{"compound": "Al-terminated Al₃Ta(110) surface with one Al atom at 4.0 Å depth replaced by Ga", "method": "RPBE on rescaled rev-vdW-DF2 geometries", "remark": "the same calculation in rev-vdW-DF2 missed its lab check on pure metals", "substitution energy (Ga taken from gaseous GaH3 minus 3/2 H2, Al returned to solid Al) [eV]": -1.06}
{"compound": "hydroxylated α-Al2O3(0001), with 15.3 bridging OH per nm²", "system": "C atom (in C2H5Zn; bonded to 2 H, C and Zn) of the adsorbed product of the step O-H* + ZnEt2 → O-ZnEt* + C2H6, coverage 0.73 per nm²", "method": "r2SCAN ΔSCF on r2SCAN+rVV10 geometries", "remark": "not checked against measurements; the product may have lower forms", "core-level C 1s binding-energy shift (relative to C bonded to 2 H, C and Zn in gaseous ZnEt2) [eV]": -1.52, "initial-state part of the C 1s shift (relative to C bonded to 2 H, C and Zn in gaseous ZnEt2) [eV]": -0.79, "final-state (screening) part of the C 1s shift (relative to C bonded to 2 H, C and Zn in gaseous ZnEt2) [eV]": -0.73}
{"compound": "gaseous Mg(O2CH)2", "system": "name: bis(formato)magnesium", "method": "binary-encounter-Bethe (BEB) theory on Hartree-Fock orbitals with an ωB97M-V threshold", "remark": "not checked against measurements", "total electron-impact ionization cross section at 12 eV [Å²]": 0.0206, "total electron-impact ionization cross section at 15 eV [Å²]": 0.521, "total electron-impact ionization cross section at 20 eV [Å²]": 2.13, "total electron-impact ionization cross section at 30 eV [Å²]": 5.41, "total electron-impact ionization cross section at 50 eV [Å²]": 8.73, "total electron-impact ionization cross section at 70 eV [Å²]": 9.94}
{"compound": "N-adsorbed Ir(111) (θ = 15.7 N/nm², initially adsorbate-free surface)", "system": "removal of one surface atom as Ir(g), 0.76 nm² supercell", "method": "RPBE//r2SCAN+rVV10", "remark": "not checked against measurements; a rebuilt layer, which a real surface needn't reach; an upper bound", "removal energy (at the easiest site found, with any ligands taken from the surface) [eV]": 7.45}
{"compound": "Cl-precovered (8.2 nm⁻²), Al-terminated θ-CuAl₂(001) with adsorbed Al(CH₃)₂Cl", "system": "supercell area of 1.46 nm²", "method": "RPBE//rev-vdW-DF2", "remark": "the same calculation in rev-vdW-DF2 missed its lab check on clean surfaces; the surface itself rearranges; it binds differently on the clean surface", "change in adsorption energy from the clean surface (positive if weaker) [eV]": 0.86}
{"compound": "InGaZnO₄ (amorphous)", "system": "O atom (bonded to 2 In, 1 Ga and 1 Zn; 3.38 Å from the defect) at interstitial H (charge -1; as a hydroxyl; nearest metals Zn at 2.2 Å, Zn at 2.4 Å, In at 2.8 Å, Ga at 2.9 Å and Zn at 3.1 Å)", "method": "r2SCAN meta-GGA", "remark": "not checked against measurements; a learned potential made the glass; metals trap two of the electrons, and in HSE06 such forms are almost never as stable as charge +1; includes a lasting rearrangement of the glass; without the cell's charged background, about 0.2 eV higher per unit of positive charge; with the core hole its sign may differ", "initial-state O 1s binding-energy shift (relative to its element's mean in the defect-free film) [eV]": 0.41, "initial-state O 1s binding-energy shift (relative to the same atom without the defect) [eV]": 0.12}
{"compound": "Sc/Ta-substituted SrTiO₃ in the perovskite structure (1 Ti-site Sc and 1 Ti-site Ta per 4 f.u.)", "system": "zero-stress geometry in P1, lowest-energy atomic arrangement found, axes chosen so that a_pc ≤ b_pc ≤ c_pc", "method": "r2SCAN+rVV10", "remark": "not checked against measurements; its symmetry isn't settled", "lattice constant a [Å]": 3.948, "lattice constant b [Å]": 3.948, "lattice constant c [Å]": 3.983, "volume per formula unit [Å³]": 62.08, "mean bond angle at the anions that join octahedra [degrees]": 168.0, "largest deviation of a cell angle from 90° [degrees]": 0.1}
{"compound": "O vacancy in a stack of monoclinic HfO₂(010) sandwiched between W(110) electrodes, with an excess of 5.6 O per nm²", "system": "N = 9.4×10¹³ cm⁻², 1.8 Å from the electrode's outermost plane at interface 1, site with 2 Hf and 2 W bonds", "method": "DFT (PBEsol)", "remark": "one site in one model", "number of Bader electrons that the electrode gains from the defect": 1.09}
{"compound": "monoclinic HfO2", "space_group": "P21/c", "system": "P on O's site, on the O site with 4 Hf neighbours at a mean 2.20 Å, net spin 1 μB at charge +4 and 0 μB at charge +3", "method": "HSE06 hybrid DFT", "remark": "it has rearranged away from the named sites; one charge is never the lowest (negative U); the host also self-traps holes; such barriers missed their lab check, and real ones can be far lower", "classical capture barrier from the configuration-coordinate curves (hole capture at charge +3) [eV]": 0.17, "Marcus capture barrier (hole capture at charge +3) [eV]": 0.15}
{"compound": "atomic F adsorbed on hydroxylated hexagonal La2O3(0001), with 10.0 OH per nm²", "system": "surface coverage 0.83 /nm²", "method": "RPBE-D3//r2SCAN+rVV10", "remark": "not checked against measurements; one of several forms of this termination; the surface is metastable, as it has a lower form", "adsorption energy (negative if bound) [eV]": -3.14, "adsorption energy (against half a free F2 molecule) [eV]": -2.16}
{"compound": "single Mn atom on freestanding monolayer h-BN with a single B vacancy whose 3 rim atoms are exchanged for O", "method": "rev-vdW-DF2 on r2SCAN+rVV10 geometries", "remark": "not checked against measurements; assumes that the spin changes freely", "barrier to pass through the sheet from where it lands [eV]": 2.16}
{"compound": "second transition state in the aqueous cleavage of the Si-O bond of Si(OH)3-OAs(OH)2 (a cluster model of arsenic-doped oxide) by HF", "system": "3 further explicit waters, etchant at 1 mol/L, associative path; at this point: Si-O breaks and H transfer", "method": "ωB97M-V/SMD//B3LYP-D4", "Si-O Wiberg bond order (bond to the leaving group)": 0.40, "intrinsic atomic orbital charge on the central Si [e]": 1.90, "intrinsic atomic orbital charge on the leaving O [e]": -0.85}
{"compound": "bare Ru(0001) vs. methylated a-SiO₂ as a SiOCH model (2.8 nm⁻² Si-CH₃, 1.4 nm⁻² OH)", "system": "initial uptake of bis(ethylcyclopentadienyl)ruthenium after the inhibitor butanal (100 Pa; a full layer wherever it stays), precursor partial pressure 10 Pa", "method": "transition-state theory on optB88-vdW//r2SCAN+rVV10 (no better than guessing on published processes)", "remark": "r2SCAN+rVV10 missed its lab check on sticking probabilities; first steps on ideal surfaces, not a film's selectivity; one patch of a glass that a learned potential made; the slab may have a lower form; this approach missed its lab check on selectivity; uptake on Ru(0001) is rough; uptake on SiOCH may be too high", "log10 of the uptake rate on Ru(0001) over that on SiOCH (250 °C)": 4.8, "log10 of the uptake rate on Ru(0001) over that on SiOCH (350 °C)": 3.1}
{"compound": "non-crystalline In-Ga oxide of metal composition In:Ga = 1:1", "system": "Ga atom (neighbours O at 1.82, 1.85, 1.90 and 2.31 Å; H at 1.69 Å; nearest metal Ga at 2.95 Å; 1.69 Å from the defect) at an O vacancy holding one H (charge +1; as H on metal; the missing O was bonded to 3 In and 1 Ga; nearest metals Ga at 1.8 Å, In at 2.3 Å, In at 2.4 Å, Ga at 3.2 Å and In at 3.3 Å)", "method": "r2SCAN meta-GGA", "remark": "such values missed their lab check; a learned potential made the glass", "quadrupole coupling C_Q of ⁷¹Ga [MHz]": -8.7, "field-gradient asymmetry η": 0.35}
{"compound": "a-SiO₂ (4.1 OH/nm²)", "system": "etch step (*O)SiF3 + HCOOH(g) → *OH + SiF3(OCHO)(g) (HCOOH breaking the last Si-O back bond; once the site has reacted with 2 HF), Si site with initial Si-F bond lengths of 1.56, 1.57 and 1.57 Å and Si-O of 1.60 Å, cleavage of the 1.60 Å bond, 1.45 nm² surface cell", "method": "HSE06-D3(BJ)//r2SCAN+rVV10 with a ωB97M-V cluster correction", "remark": "r2SCAN+rVV10 missed its lab check on barriers; a higher saddle may lie on the way; one patch of a glass that a learned potential made; one site of one small amorphous model; the saddle covers only a later part of the step; the saddle covers only part of the step; the surface is metastable, as it has a lower form", "reverse barrier (from the adsorbed products) [eV]": 0.12}
{"compound": "non-crystalline In-Zn oxide of metal composition In:Zn = 2:1", "system": "12 O atoms (those within 4 Å of the defect) at an O vacancy (charge 0; the missing O was bonded to 2 In and 2 Zn; nearest metals In at 1.7 Å, Zn at 2.2 Å, In at 2.4 Å, Zn at 2.6 Å and Zn at 3.3 Å)", "method": "r2SCAN meta-GGA", "remark": "not checked against measurements; a learned potential made the glass", "mean initial-state O 1s binding-energy shift (relative to the same atoms without the defect) [eV]": 0.11}
{"compound": "the aqueous cleavage of the B-O bond of B(OH)2-OSi(OH)3 (a cluster model of borosilicate glass) by NH3", "system": "3 further explicit waters, etchant at 1 mol/L, associative path", "method": "r2SCAN-D4/SMD//B3LYP-D4", "remark": "this method missed its lab check", "Gibbs energy barrier at 25 °C (largest rise from the reactants or any minimum reached first) [kJ/mol]": 88.4, "log10 of the Eyring rate per bond in s⁻¹ (25 °C, 1 mol/L of etchant)": -2.7}
{"compound": "clean (111) surface of copper", "system": "reaction Et2S → C2H5S* + C2H5* (Et2S = diethyl sulfide), surface cell area 0.88 nm²", "method": "r2SCAN+rVV10", "remark": "a structure isn't fully relaxed", "Bader charge of the reacting Cu atom at the transition state [e]": 0.19, "Bader charge of the reacting S atom at the transition state [e]": -0.37, "Bader charge of the reacting C atom at the transition state [e]": -0.12}
{"compound": "GaAs (gallium monoarsenide)", "space_group": "F4̄3m", "system": "one-dimensional strain normal to (111), laterally clamped", "method": "HSE06 on r2SCAN geometries", "remark": "past the first instability in r2SCAN; on a coarse k-mesh that may miss the band edges", "band gap (at r2SCAN's highest stress) [eV]": 0.24}
{"compound": "pair of neutral Nb and Hg atoms in vacuum", "system": "lowest-energy state found, classical scattering from the repulsive branch, as a function of c.m. collision energy", "method": "scalar-relativistic r2SCAN", "remark": "not checked against measurements", "momentum-transfer cross section (at 100 eV) [Å²]": 5.43, "momentum-transfer cross section (at 300 eV) [Å²]": 3.50, "momentum-transfer cross section (at 1000 eV) [Å²]": 2.04, "momentum-transfer cross section (at 3000 eV) [Å²]": 1.13}
{"compound": "Al (aluminium)", "space_group": "Fm3̄m", "system": "Al-site Li at the (111) ISF", "method": "RPBE on rescaled r2SCAN geometries (VASP)", "remark": "not checked against measurements", "segregation energy (on the site nearest the fault plane, negative if bound) [eV]": 0.002}
{"compound": "amorphous oxide with a metal composition of In:Ga:Zn = 1:3:2", "system": "Ga atom (bonded to 4 O; 3.51 Å from the defect) at interstitial H (charge -1; as a hydroxyl; nearest metals Ga at 2.4 Å, Zn at 2.6 Å, In at 2.9 Å, Zn at 3.0 Å and Zn at 3.0 Å)", "method": "r2SCAN meta-GGA", "remark": "not checked against measurements; a learned potential made the glass; metals trap two of the electrons, and in HSE06 such forms are almost never as stable as charge +1; includes a lasting rearrangement of the glass; without the cell's charged background, about 0.2 eV higher per unit of positive charge; with the core hole its sign may differ", "initial-state Ga 1s binding-energy shift (relative to its element's mean in the defect-free film) [eV]": -0.17, "initial-state Ga 1s binding-energy shift (relative to the same atom without the defect) [eV]": 0.04}
{"compound": "2-atom Ir cluster on the β-Si₃N₄(101̄0) surface terminated by 4.5 NH₂ and 4.5 NH per nm²", "system": "lowest-energy structure found, unreacted with the surface", "method": "HSE06+D3(BJ)//r2SCAN+rVV10", "remark": "the same calculation in r2SCAN+rVV10 missed its lab check; an atom lies within the surface; a lower flat form between the capping groups may have been missed; rests on an intact structure that is metastable against reacting with the surface", "binding energy per atom against isolated adatoms (positive if bound) [eV]": 0.72, "energy to detach one atom as an isolated adatom [eV]": 1.44}
{"compound": "monoclinic Hf₀.₅Zr₀.₅O₂, space group P21/c, with Lu on 12.5% and Nb on 12.5% of cation sites", "system": "fully relaxed, single Hf₁₂Zr₁₂Lu₄Nb₄O₆₄ SQS", "method": "HSE06 on r2SCAN+rVV10 geometries", "remark": "not checked against measurements", "highest filled level relative to the polar Pca21 phase's (aligned at the anions) [eV]": 0.00, "lowest empty level relative to the polar Pca21 phase's (aligned at the anions) [eV]": -0.18}
{"compound": "non-crystalline Ga-Zn oxide of metal composition Ga:Zn = 1:1", "system": "Zn atom (neighbours O at 1.93, 2.00 and 2.03 Å; H at 1.60 Å; nearest metal Ga at 2.90 Å; 1.6 Å from the defect) at interstitial H (charge -1; as H on metal; nearest metals Zn at 1.6 Å, Zn at 1.9 Å, Ga at 2.2 Å, Ga at 3.0 Å and Ga at 3.1 Å)", "method": "HSE06 on r2SCAN geometries", "remark": "such values missed their lab check; a learned potential made the glass; usually not the lowest form at this charge", "quadrupole coupling C_Q of ⁶⁷Zn [MHz]": -19.8, "field-gradient asymmetry η": 0.82}
{"compound": "magnesium- and hafnium-codoped wurtzite GaN, with 4.17% and 4.17% of cation sites occupied, respectively", "system": "stress-free, one Ga₄₄Mg₂Hf₂N₄₈ SQS, homogeneous ferroelectric reversal along the path through the layered-hexagonal nonpolar reference", "method": "r2SCAN meta-GGA", "remark": "the same calculation in r2SCAN+rVV10 missed its lab check; real films switch at far lower fields", "intrinsic coercive field from the path's steepest slope (forward) [MV/cm]": 35.6, "intrinsic coercive field from the path's steepest slope (backward) [MV/cm]": 34.8}
{"compound": "TiSi2-type titanium digermanide", "system": "r2SCAN-optimized geometry with lattice parameters a < b < c", "method": "r2SCAN with spin–orbit coupling", "product ρλ of resistivity and mean free path (constant mean free path, along a) [×10⁻¹⁶ Ω m²]": 12.8, "product ρλ of resistivity and mean free path (constant mean free path, along b) [×10⁻¹⁶ Ω m²]": 14.8, "product ρλ of resistivity and mean free path (constant mean free path, along c) [×10⁻¹⁶ Ω m²]": 15.4, "product ρλ of resistivity and mean free path (constant mean free path, from the conductivity's mean over directions) [×10⁻¹⁶ Ω m²]": 14.2}
{"compound": "W_5/ZnO(101̄0) (wurtzite, bare surface)", "system": "lowest-energy structure found, unreacted with the surface", "method": "r2SCAN+rVV10", "remark": "this method missed its lab check; a larger cell may hold a lower, longer shape; rests on an intact structure that is metastable against reacting with the surface", "binding energy per atom against isolated adatoms (positive if bound) [eV]": 2.69, "energy to detach one atom as an isolated adatom [eV]": 3.68, "energy per atom relative to the bulk metal [eV]": 2.93, "binding energy per atom against free atoms (positive if bound) [eV]": 5.42, "energy to split into adsorbed clusters of 3 and 2 atoms [eV]": 3.77}
{"compound": "gas-phase ligand exchange Si(CH3)3(N(CH3)2) + BH3 → SiH(CH3)3 + BH2N(CH3)2", "method": "ωB97X-D3(BJ)", "Si-N distance (reacting bond in the first reactant) [Å]": 1.74, "Si-N Mayer bond order (reacting bond in the first reactant)": 1.07, "Hirshfeld charge on the Si in the first reactant [e]": 0.41, "B-H distance (reacting bond in the second reactant) [Å]": 1.20, "B-H Mayer bond order (reacting bond in the second reactant)": 0.98, "Hirshfeld charge on the B in the second reactant [e]": 0.18}
{"compound": "CH₃CH(CH₃)OH* → CH₃CH(CH₃)O* + H* on the Al-terminated Al₃Ti(110) surface", "method": "harmonic transition-state theory on r2SCAN+rVV10//rev-vdW-DF2", "remark": "the same calculation in rev-vdW-DF2 missed its lab check on barriers", "log10 of the forward rate constant in s⁻¹ (200 °C)": 7.4, "log10 of the forward rate constant in s⁻¹ (300 °C)": 8.4, "log10 of the forward rate constant in s⁻¹ (400 °C)": 9.0, "log10 of the backward rate constant in s⁻¹ (300 °C, per site at unit coverages)": 0.3, "log10 of the reaction probability per collision from the gas (300 °C)": -0.6}
{"compound": "a-BN with sp² hybridization", "system": "one NH3 molecule", "method": "r2SCAN on r2SCAN+rVV10 geometries", "remark": "not checked against measurements; the glass is a bond-switching model; for the intact gas, which may also react with the glass; in some cells a lower path may be missing, or the barrier is only a lower bound for its path, or one of the path's saddles is unconfirmed, so the barrier may be too low", "barrier to permeation (highest point of the easiest path through the glass, relative to the free gas, median over 5 cells) [eV]": 2.69}
{"compound": "polar o-HfO₂ co-doped on the cation sublattice with Y (3.12%) and Ta (3.12%)", "system": "stress-free, one Hf₃₀YTaO₆₄ SQS, monodomain, 1 = long axis, 3 = polarization direction with fluorite as the nonpolar reference", "method": "DFT (PBEsol)", "remark": "not checked against measurements", "piezoelectric constant d33 [pm/V]": -2.0, "piezoelectric constant d31 [pm/V]": -2.9, "piezoelectric constant d32 [pm/V]": -1.8, "piezoelectric constant d15 [pm/V]": -2.6, "piezoelectric constant d24 [pm/V]": 7.7, "piezoelectric constant d33,f of a clamped film (along c) [pm/V]": -3.53}